Simulation summary

Crystal  Space group  Case  Method  Remark  Result
hydroxylated m-ZrO₂(-111), bridging OH coverage 4.5 nm⁻²  -  bis(ethylcyclopentadienyl)ruthenium adsorbed on a full inhibitor layer of (dimethylamino)trimethylsilane (bound by SiMe3(NMe2) + H* → SiC3H9* + C2H7N; 3.0 per nm²), less one molecule per cell,, 1.33 nm² periodic slab model  HSE06-D3(BJ)//r²SCAN+rVV10  not checked against measurements  energy change on adsorption of the intact molecule (negative if bound) -1.18 eV
6-atom silver cluster supported on bare β-Si₃N₄(0001)  -  lowest-energy geometry found, no chemical reaction with the support  HSE06+D3(BJ)//r²SCAN+rVV10  the same calculation in r2SCAN+rVV10 missed its lab check; the surface is metastable, as it has a lower form; the flat form isn't level  island binding energy per atom with respect to well-separated adatoms (> 0 if bound) 0.28 eV; binding energy per atom relative to free atoms (positive = bound) 2.57 eV; splitting energy into 4-atom + 2-atom adsorbed clusters 0.61 eV
cubic platinum dialuminide  Fm-3m, No. 225  CaF2-type, under uniaxial tensile stress along [110]  r2SCAN  -  elastic strain energy per atom under a tensile strain of 15% 174.0 meV atom⁻¹; elastic strain energy per atom under a tensile strain of 17.5% 231.1 meV atom⁻¹
bare (111)-oriented aluminum surface  -  Cl atom (bonded to Al of the surface) of reacted SiH2Cl2 (split into ClH2Si (on Al) and Cl (on Al)), θ = 0.91 nm⁻²  RPBE ΔSCF on r²SCAN+rVV10 geometries  not checked against measurements; other products may be lower  Cl 2p3/2 binding energy shift relative to Cl bonded to Si in gas-phase SiH₂Cl₂ (work function of the adsorbate-free surface added) -4.13 eV
AlN (wurtzite), Dy content 25% of cation sites  -  single-domain, fully relaxed Al₃₆Dy₁₂N₄₈ supercell, one special quasi-random structure  r²SCAN+rVV10  this method missed its lab check  piezoelectric charge coefficient (d33) 11.1 pm/V; piezoelectric charge coefficient (d31) -4.9 pm/V; piezoelectric charge coefficient (d15) -4.7 pm/V; effective piezoelectric coefficient d33,f of a clamped film along c 6.80 pm/V
gas-phase dissociative ionization e⁻ + ZrF4(py) → ZrF3(py) + F⁺ + 2 e⁻  -  py: pyridine  B2GP-PLYP-D3(BJ)//ωB97X-D3(BJ)  not checked against measurements  thermodynamic threshold (T = 0 K) 24.05 eV
Ta2Si  I4/mcm  off-center C on Ta's site  r2SCAN  -  relaxation volume V_rel calculated with a supercell of 192 lattice sites -2.2 Å³; minimum interatomic distance between the defect atom and Ta 2.14 angstrom; off-centre displacement of the C defect atom from its site 1.40 angstrom; Bader charge on the C point-defect atom -1.52 e
gas-phase reaction TaF2(OH)3 → TaF(OH)3 + F  -  -  CCSD(T)//PBE0-D3(BJ)  -  enthalpy of bond dissociation at 298 K 599.0 kJ mol⁻¹
BF3 adsorbed on Ru(0001), with a quarter layer of O in hcp hollows (2×2)  -  coverage 0.99 per nm², intact  r²SCAN+rVV10  -  net Bader charge of the adsorbate -0.02 e; adsorbate-induced work function change 0.82 eV
RuAl (CsCl prototype), Σ3 (112)[1-10] symmetric tilt grain boundary, Zn on Ru site  -  solute replacing Ru at 1.3 Å from the GB plane, coverage of 1 atom per 0.87 nm²  r2SCAN  not checked against measurements; the host has moments that may be an artifact  E_seg vs. substitutional solute in bulk RuAl (E_seg < 0: segregation favored) -0.32 eV
rutile ZnF2  P42/mnm  -  rev-vdW-DF2  not checked against measurements  ΔHf(298 K) from Zn(s) and F₂(g, 1 bar), harmonic approximation -2.385 eV/atom
aqueous-phase ligand exchange equilibrium [Ir(NH₃)(H₂O)₅]³⁺ + NH₃ ⇄ [Ir(NH₃)₂(H₂O)₄]³⁺ + H₂O  -  -  r²SCAN-D4/SMD//B3LYP-D4 with 12 explicit outer waters  the same calculation in ωB97M-V/SMD missed its lab check; the method's mean absolute error on like measurements is 1.9 log units  log10 of the complex formation constant at 25 °C 10.4
amorphous oxide with a metal composition of In:Ga:Zn = 1:3:2  -  O atom (bonded to 1 In, 1 Ga and 1 Zn; 3.75 Å from the defect) at an O vacancy (charge +2; the missing O was bonded to 3 Ga; nearest metals Ga at 2.3 Å, Ga at 2.6 Å, Ga at 2.8 Å, Ga at 2.8 Å and Zn at 2.9 Å)  LAK on r²SCAN geometries  such values missed their lab check; a learned potential made the glass  ¹⁷O QCC (C_Q) 4.67 MHz
hexagonal Hf₅Sn₄  P6₃/mcm, No. 193  structure optimized with r2SCAN  r²SCAN+SOC  -  ρλ along the a axis at constant λ 32.6 ×10⁻¹⁶ Ω m²; ρ₀λ product along c (constant mean free path approximation) 16.2 ×10⁻¹⁶ Ω m²; ρλ (constant λ, from direction-averaged σ) 24.4 ×10⁻¹⁶ Ω m²
bulk ZnO (P63mc) in which hafnium occupies 2.78% of the zinc positions (impurity density 1.2×10²¹ cm⁻³)  -  periodic neutral impurities, r2SCAN lattice of the undoped host, spin-orbit coupling neglected  TASK on r²SCAN geometries  not checked against measurements  Fermi energy EF above the conduction-band minimum (CBM) 1.602 eV
Langmuir–Hinshelwood step HBr* + O* → OH* + Br* on Si-terminated Mo₃Si(110)  -  -  r²SCAN+rVV10//rev-vdW-DF2  the same calculation in rev-vdW-DF2 missed its lab check; no saddle was found on the path; the top lies below the separated reactants or products  peak energy of the proposed reaction pathway with respect to the separately adsorbed reactants -0.12 eV